HSE06 hybrid DFT predicts that the $\mathrm{H_{i}}$-$\mathrm{C_{O}}$ complex in quartz (SiO$_2$) (#154) (total magnetization (μB): 1 for q = 0, 0 for q = -1) (remark: such barriers missed their lab check, and real ones can be far lower) has a classical capture barrier from the configuration-coordinate curves (electron capture at charge 0) of 0.54 eV and a Marcus capture barrier (electron capture at charge 0) of 0.47 eV. DD-r²SCAN gives $\mathrm{B_{i}}$ in 4H-SiC (total magnetic moment 0 μB for q = +1 and 1 μB for q = 0, metastable configuration at q = +1) (remark: one charge is never the lowest (negative U); such barriers missed their lab check, and real ones can be far lower) a classical capture barrier from the configuration-coordinate curves (electron capture at charge +1) of 0.94 eV, a Marcus capture barrier (electron capture at charge +1) of 0.39 eV, a classical capture barrier from the configuration-coordinate curves (hole capture at charge 0) of 1.12 eV and a Marcus capture barrier (hole capture at charge 0) of 1.36 eV. DD-r²SCAN gives the $\mathrm{Va_{N}}$-$\mathrm{Ge_{Si}}$ complex in β-Si$_3$N$_4$ (at the N site with 3 Si neighbors (average distance 1.74 Å), spin moment 0 μB in the +1 charge state and 1 μB in the 0 charge state, with the 0 charge state in a metastable structure) (remark: from an extrapolated curve; such barriers missed their lab check, and real ones can be far lower) a classical capture barrier from the configuration-coordinate curves (electron capture at charge +1) of 1.55 eV. HSE06 hybrid DFT predicts that $\mathrm{Re_{Zr}}$ in monoclinic ZrO$_2$ (#14) (total magnetic moment 0 μB for q = -3 and 1 μB for q = -4, metastable configuration at q = -3) (remark: one charge is never the lowest (negative U); a lower electronic state was found; such barriers missed their lab check, and real ones can be far lower) has a classical capture barrier from the configuration-coordinate curves (electron capture at charge -3) of 0.01 eV and a Marcus capture barrier (electron capture at charge -3) of 0.01 eV. DD-r²SCAN predicts that $\mathrm{C_{O}}$ in monoclinic HfO$_2$ (3-coordinate O site, mean O–Hf bond length 2.08 Å, spin-only moments 1 μB (charge +5) and 0 μB (charge +4)) (remark: it has rearranged away from the named sites; one charge is never the lowest (negative U); one vibration describes it poorly; the host also self-traps holes; from an extrapolated curve; such barriers missed their lab check, and real ones can be far lower) has a classical capture barrier from the configuration-coordinate curves (hole capture at charge +4) of 0.36 eV and a Marcus capture barrier (hole capture at charge +4) of 0.10 eV. HISS gives the $\mathrm{H_{i}}$-$\mathrm{Ag_{Si}}$ complex in Si (total magnetization (μB): 2 for q = 0, 1 for q = -1) (remark: the spin is unsure; from an extrapolated curve; such barriers missed their lab check, and real ones can be far lower) a classical capture barrier from the configuration-coordinate curves (electron capture at charge 0) of 0.30 eV. DD-r²SCAN predicts that Sb on Ga's site in wurtzite GaN (P63mc) (net spin 1 μB at charge +1 and 0 μB at charge 0) (remark: one vibration describes it poorly; such barriers missed their lab check, and real ones can be far lower) has a classical capture barrier from the configuration-coordinate curves (electron capture at charge +1) of 0.00 eV, a Marcus capture barrier (electron capture at charge +1) of 0.03 eV and a Marcus capture barrier (hole capture at charge 0) of 0.84 eV. DD-r²SCAN predicts that $\mathrm{Va_{Si}}$ in sinoite (Si$_2$N$_2$O) (total magnetization (μB): 1 for q = +1, 0 for q = 0) (remark: from an extrapolated curve; such barriers missed their lab check, and real ones can be far lower) has a classical capture barrier from the configuration-coordinate curves (hole capture at charge 0) of 0.33 eV. DD-r²SCAN predicts that $\mathrm{Hg_{Si}}$ in zincblende SiGe (ordered-alloy cell, N↑ − N↓ equivalent to 2 μB with defect charge 0 and 1 μB with defect charge -1) (remark: the spin is unsure; from an extrapolated curve; such barriers missed their lab check, and real ones can be far lower) has a classical capture barrier from the configuration-coordinate curves (electron capture at charge 0) of 1.79 eV and a classical capture barrier from the configuration-coordinate curves (hole capture at charge -1) of 0.49 eV. r2SCAN meta-GGA predicts that $\mathrm{N_{i}}$ in β-Ga$_2$O$_3$ (#12) (total magnetization (μB): 1 for q = +4, 0 for q = +3) (remark: the same atoms are lower as another defect; one charge would lose its carrier to a band; the host also self-traps holes; such barriers missed their lab check, and real ones can be far lower) has a classical capture barrier from the configuration-coordinate curves (hole capture at charge +3) of 0.71 eV. HISS gives $\mathrm{N_{i}}$ in O1 Zn1 (total magnetization (μB): 0 for q = +3, 1 for q = +2) (remark: the same atoms are lower as another defect; one charge is never the lowest (negative U); from an extrapolated curve; such barriers missed their lab check, and real ones can be far lower) a classical capture barrier from the configuration-coordinate curves (electron capture at charge +3) of 0.09 eV. HSE06 hybrid DFT gives $\mathrm{P_{Al}}$ in alpha-Al$_2$O$_3$ (total magnetization (μB): 1 for q = -3, 0 for q = -4) (remark: one charge is never the lowest (negative U); an unsure charge correction; such barriers missed their lab check, and real ones can be far lower) a classical capture barrier from the configuration-coordinate curves (electron capture at charge -3) of 0.12 eV and a Marcus capture barrier (electron capture at charge -3) of 0.10 eV. HSE06 hybrid DFT gives the $\mathrm{Va_{Ge}}$-$\mathrm{Sn_{Ge}}$ complex in Ge (total magnetization (μB): 1 for q = -1, 0 for q = -2) (remark: it has rearranged away from the named sites; depends on the cell's size; from an extrapolated curve; such barriers missed their lab check, and real ones can be far lower) a classical capture barrier from the configuration-coordinate curves (electron capture at charge -1) of 1.44 eV. r2SCAN meta-GGA gives Ni on In's site in bixbyite In2O3 (Ia-3) (on the In site with 6 O neighbours at a mean 2.18 Å, net spin 0 μB at charge +1 and 1 μB at charge 0) (remark: such barriers missed their lab check, and real ones can be far lower) a classical capture barrier from the configuration-coordinate curves (electron capture at charge +1) of 0.01 eV and a Marcus capture barrier (electron capture at charge +1) of 0.01 eV. r2SCAN meta-GGA predicts that $\mathrm{Ag_{Ti}}$ in rutile (TiO$_2$) (total magnetic moment 1 μB for q = 0 and 0 μB for q = -1, metastable configuration at q = 0) (remark: the spin is unsure; the carrier changes its orbital on the way; depends on the cell's size; the host also self-traps holes; such barriers missed their lab check, and real ones can be far lower) has a classical capture barrier from the configuration-coordinate curves (hole capture at charge -1) of 0.04 eV and a Marcus capture barrier (hole capture at charge -1) of 0.04 eV. r2SCAN meta-GGA predicts that $\mathrm{Ga_{P}}$ in In1 P1 (total magnetization (μB): 2 for q = +2, 3 for q = +1) (remark: one charge is never the lowest (negative U); the same atoms are lower as another defect; the spin is unsure; one charge would lose its carrier to a band; such barriers missed their lab check, and real ones can be far lower) has a classical capture barrier from the configuration-coordinate curves (hole capture at charge +1) of 0.15 eV.